amorphous InGaZnO4 of low density (4.75 g/cm³), O atom (bonded to 3 In and 1 Zn; 2.61 Å from the defect) at an O vacancy (charge +2; the missing O was bonded to 2 In and 1 Ga; nearest metals Ga at 2.1 Å, In at 2.3 Å, In at 3.2 Å, In at 3.2 Å and Zn at 4.0 Å); r2SCAN (remark: not checked against measurements; a learned potential made the glass; includes a lasting rearrangement of the glass; without the cell's charged background, about 0.2 eV higher per unit of positive charge; with the core hole its sign may differ); initial-state oxygen 1s core-electron binding energy minus its mean value in the film without defects: 0.17 eV; initial-state oxygen 1s core-electron binding energy minus that of the same atom without the defect: 0.30 eV
β-Si3N4(10-10) with 4.5 NH2 and 4.5 NH per nm², etch step (*N)2SiF2 + H2O(g) → (*N)SiF2(OH) + *NH (H2O breaking the Si-N back bond; once the site has reacted with 1 HF), 1.32 nm² cell; r²SCAN+rVV10 (remark: not checked against measurements); reactant adsorption energy (negative if bound): -0.71 eV; energy change on forming the product from the separated reactants: -0.46 eV
layer of SiO2 on top of Si3N4, interstitial Si (charge +2; 6.8 Å into the amorphous Si3N4 from the interface; nearest its centre are Si at 0.0 Å, N at 1.7 Å and N at 1.7 Å) in a stack; PBEsol on HSE06 geometries (remark: atoms' shifts narrowly missed their lab check; one small model of the interface; includes a wider rearrangement of the stack; a bond of the stack has broken); defect-induced N 1s core-level binding-energy shift without final-state effects, for an individual atom 2.8 Å from the defect centre: 0.96 eV; defect-induced Si 2p core-level binding-energy shift without final-state effects, for an individual atom 2.9 Å from the defect centre: 0.31 eV; defect-induced ΔEB(Si 2p) (initial state, one atom 3.0 Å from the defect center, lower of 2 distinct values there): -0.06 eV; initial-state Si 2p core-electron binding energy shift (ΔCEBE) induced by the defect on one atom lying 3.0 Å from its centre, the higher in value of 2 classes at that radius: 0.85 eV; defect-induced ΔEB(Si 2p) (initial state, one atom 3.1 Å from the defect center, lower of 2 distinct values there): 0.16 eV; initial-state Si 2p core-electron binding energy shift (ΔCEBE) induced by the defect on one atom lying 3.1 Å from its centre, the higher in value of 2 classes at that radius: 0.85 eV
amorphous oxide with a metal composition of In:Ga:Zn = 1:4:1, O atom (bonded to 1 In, 1 Ga and 1 Zn at 1.83 to 2.05 Å), defect-free, quenched sample 8; r²SCAN with semicore states (remark: such values missed their lab check; a learned potential made the glass); C_Q(¹⁷O): 4.90 MHz
a free-standing (011) film of 8 cation layers cut from antipolar orthorhombic (Pbca) Hf0.5Zr0.5O2, indexed on a 10.0 × 5.2 × 5.1 Å cell, Hf and Zr in alternate planes, with 3 H2O taken up on each face per 73 Å² cell; r²SCAN+rVV10 (remark: not checked against measurements); energy with respect to the bulk monoclinic (P21/c) phase and isolated H2O at 0 K: 217.9 meV per cation; total energy of the corresponding bulk phase relative to the bulk m-phase (P21/c): 21.6 meV per cation
tetragonal barium metatitanate in P4mm, no. 99, Ir_Ba center, with the pure elements as reservoirs; rev-vdW-DF2 with HSE06 band edges (remark: the perfect host is probably unstable at 0 K; not checked against measurements); defect formation energy E^f for a mid-gap Fermi level: 8.31 eV; equilibrium charge state for a mid-gap Fermi level: 1 e
wurtzite AlN in P63mc, K on Al's site, net spin 0 μB at charge +2 and 1 μB at charge +1; HISS (remark: the spin is unsure; may be a broken-symmetry spin state; such barriers missed their lab check, and real ones can be far lower); classical thermal barrier for hole capture from the 1D configuration-coordinate model, starting charge state +1: 0.01 eV; non-radiative hole-capture barrier by Marcus theory, starting from charge state +1: 0.01 eV
amorphous oxide with a metal composition of In:Ga:Zn = 3:2:1, O atom (bonded to 2 In, 1 Ga and 1 Zn; 3.24 Å from the defect) at interstitial H (charge -1; as H on metal; nearest metals In at 1.8 Å, In at 1.9 Å, Ga at 2.9 Å, Ga at 3.0 Å and Ga at 3.1 Å); r2SCAN (remark: such values missed their lab check; a learned potential made the glass; usually not the lowest form at this charge; includes a lasting rearrangement of the glass); C_Q(¹⁷O): 1.28 MHz; electric field gradient asymmetry parameter: 0.29
Al2SiO5 (amorphous), reaction Si-O + HCl → Si-Cl + H-O of one molecule with one Si-O bond, mean over 2 typical bonds; r²SCAN+rVV10 (remark: barely checked against measurements; a learned potential made the glass; probably about 0.2 eV too low, to judge by coupled cluster on molecules; the search is unsure in glasses with a metal; many such bonds gave no path; the molecule may have easier ways to react; at some sites it includes a lasting rearrangement of the glass); relative TS energy ΔETS (w.r.t. the gas-phase reactant and guest-free glass): 2.08 eV
free-standing (110)-cut membrane of rutile-structured TiO2 (P42/mnm) comprising 6 cationic layers, 2×1 cell, bare, doped with 2 Sm for Ti and 1 O vacancy per 38 Å² cell, dopants in the second cation layer; r²SCAN+rVV10 (remark: not checked against measurements); average effective coordination number (ECN) of samarium atoms: 6.9; mean Sm bond distance: 2.364 angstrom; average Bader charge of Sm: 2.15 e; nearest-neighbor Sm–Sm distance: 4.10 angstrom; minimum distance r_min from Sm to the O vacancy site: 1.00 angstrom; mean bond-vector change far from the dopant atoms: 0.04 angstrom
GaN (0001) face bearing NH3 on one in four first-layer Ga atoms and NH2 on all the others, etch step *Ga + *NH2 + HF(g) + NH3(g) → *Ga-F + NH3(g) + NH3(g) (HF turning NH2 into NH3, with NH3 as the proton's relay), 1.05 nm² cell; rev-vdW-DF2//r²SCAN+rVV10 (remark: not checked against measurements; includes a rearrangement after desorption; the polar slab has an unscreened field); total desorption energy of both gaseous products: -0.97 eV
SiCl4* → SiCl3* + Cl* on Co/Si-terminated CoSi(100) with 1.9 (EtCp) per nm² already adsorbed, 1.56 nm² cell; rev-vdW-DF2 (remark: this method missed its lab check on clean surfaces' barriers; DFT didn't follow the whole path); intrinsic activation energy of the surface step, from the adsorbed reactant: 0.41 eV
β-Ga2O3 in C2/m, Sr on Ga's site, charge 0, spin 1/2, on the Ga site with 6 O at a mean 2.00 Å, about C1 symmetry, nucleus: Ga with 6 O at 1.93 to 2.09 Å, 2.09 Å from the atom with the most spin; HSE06 (remark: a lower, rearranged state exists; the isotropic part lacks core polarization); smallest-magnitude principal value of the ⁶⁹Ga hyperfine tensor: -31.3 MHz; middle principal value of A(⁶⁹Ga) by magnitude: -32.6 MHz; ⁶⁹Ga principal hyperfine coupling constant (largest in magnitude): -33.0 MHz
bare NiAl(110), ordered monolayer of the phosphonic acid C12H24F3O3P (R-PO(OH)2 → RPO3H* + ½ H2, R = 12,12,12-trifluorododecyl), 3.46 molecules per nm², 2 per cell; r²SCAN+rVV10 on rev-vdW-DF2 geometries (remark: not checked against measurements); SAM formation energy per molecule vs the unfunctionalized surface and gas-phase precursor (negative if exothermic): -3.27 eV; bare-substrate work function: 4.87 eV
baddeleyite-type hafnium(IV) oxide, F_O–S_O pair, charge -1, on the O site with 3 Hf at 2.04 to 2.14 Å, atom: F with 3 Hf at 2.12 to 2.36 Å, 5 O at 2.47 to 2.68 Å and 1 S at 2.65 Å, part of the defect; r2SCAN; ground-state Bader charge of F: -0.80 e
IrO2 in P42/mnm, Li on Ir's site; optB86b-vdW on r²SCAN geometries (remark: not checked against measurements); defect formation energy of dissolved Li, chemical potentials fixed by bulk Li and bulk Ir: -1.67 eV
cubic gallium(III) antimonide (GaSb) in F-43m, no. 216, Fe_Ga substitutional defect at a 30° Shockley partial with Ga core, Burgers vector 1/6⟨112⟩, line along ⟨110⟩, glide plane (111), core structure: glide set, with its core atoms paired along the line, one defect per 17.3 Å of line; r2SCAN; nearest-neighbor distance of Fe at the dislocation core, charge state -1: 2.64 angstrom; Löwdin charge on Fe at the dislocation core in charge state -1: 0.85 e; Hirshfeld moment on the Fe atom at the dislocation core (q = -1): 3.34 μB; distance r from the core center, most stable site, charge state -1: 3.7 angstrom; excess Voronoi cell volume in the defect-free core at its preferred segregation site (charge state -1): 5.0 %
cubic aluminium antimonide (AlSb) in F-43m, no. 216, Au substituting for Al at the Sb core of a 30° Shockley partial, Burgers vector 1/6⟨112⟩, line along ⟨110⟩, glide plane (111), core structure: glide set, with its core atoms paired along the line, one defect per 17.5 Å of line; r2SCAN; distance between gold and its closest atom in the bulk, charge -2: 2.67 angstrom; Löwdin charge of Au in the bulk, charge state -2: 0.51 e
aqueous H2O2–F⁻ oxidation of the Si–Si bond of SiF3–SiH3 as a molecular model of silicon, 3 further explicit waters, etchant at 1 mol/L, its parts already together, multistep oxidation; DLPNO-CCSD(T)/CBS//B3LYP-D4 plus ωB97M-V/SMD solvation (remark: this method missed its lab check; no saddle was found, so a constrained structure stands in for it); activation free energy from the separated reactants to the first transition state (Si–F bond formation) at 25 °C: 27.4 kJ mol⁻¹
amorphous Si4O5N2, reaction Si-N + HBr → Si-Br + H-N of one molecule with one Si-N bond, at one 1.73 Å bond picked as typical, with the attacked Si bonded to 2 O and 2 N, and the leaving N to 3 Si at angles of 123° and 125° to the bond; PBE0-D3(BJ) on r²SCAN+rVV10 geometries (remark: a learned potential made the glass); calculated band gap Eg at Γ of the pristine host (no molecule present): 6.07 eV; calculated Eg (supercell, Γ, pre-reaction complex): 6.14 eV
N2H4* → NH2NH* + H* on Rh(211) already carrying 5.6 × 10¹⁴ Cl adatoms/cm², 1.07 nm² cell; optB88-vdW//rev-vdW-DF2 (remark: the same calculation in rev-vdW-DF2 missed its lab check on clean surfaces' barriers; the layer rearranges into a higher form than its reference, and a lower one may exist); intrinsic activation energy of the surface step, from the adsorbed reactant: 1.17 eV; ETS − E(separately adsorbed products): 0.86 eV; transition-state energy relative to that on the clean surface, both referenced to the gas phase: 0.23 eV
Pr-doped monoclinic Hf0.5Zr0.5O2 (P21/c) with Pr on 18.8% of cation sites and charge-compensating vacancies on 4.69% of O sites, stress-free, one quasi-random Hf13Zr13Pr6O61 cell; PBEsol; mean strain-clamped static permittivity, electronic plus ionic: 20.1; smallest principal component of the clamped static dielectric tensor: 17.4; intermediate principal static dielectric constant at constant strain: 20.4; largest eigenvalue of the static dielectric tensor at fixed strain: 22.5
amorphous oxide with a metal composition of In:Ga:Zn = 2:1:3, O atom (bonded to 2 In and 2 Zn at 1.92 to 2.28 Å), defect-free, quenched sample 3; r²SCAN with semicore states (remark: such values missed their lab check; a learned potential made the glass); C_Q(¹⁷O): 1.67 MHz
α-cristobalite SiO2(101) slab bearing 4.9 single silanols (≡Si-OH) per square nanometer of surface, band of the bend of CH bonded to two C and Hf (the 2nd highest in wavenumber of 6 such; 2 modes per cell) at the reacting site after the step O-H* + HfCp2Cl2 → O-Hf(C5H5)2Cl* + HCl, 1.6 nm² cell; rev-vdW-DF2 (remark: not checked against measurements; the product may have lower forms); IR intensity per cell from the dynamic dipole normal to the surface: 0.1 km/mol